DFT results

Ti(CH3)Cl3 adsorbed on the Al-terminated Al3Ti(110) surface by rev-vdW-DF2 => shortest titanium-titanium bond from adsorbate to surface 2.74 Å, d_min(Ti–Al), adsorbate Ti to surface Al 2.78 Å, d_min(C–Al), adsorbate C to surface Al 2.14 Å, d_min(Cl–Al), adsorbate Cl to surface Al 2.34 Å, internal Ti-C bond length of the adsorbate 2.34 Å, d_max(C-H) within the adsorbate 1.11 Å